Simulation summary

Within PBEsol on HSE06 geometries, a Mn_Ga center in cubic gallium(III) arsenide (charge 0, spin 2, about C3v symmetry, nucleus: As with 3 Ga at 2.43 to 2.44 Å and 1 Mn at 2.50 Å, 2.5 Å from the atom with the most spin, mean of 3 alike) (remark: the isotropic part lacks core polarization; in a test radical the isotropic part was over 25% off the all-electron value) is found to have an isotropic part of the ⁷⁵As hyperfine interaction of 7.95 MHz and a ⁷⁵As anisotropic HFCC (A∥ − A_iso)/2 of -2.27 MHz.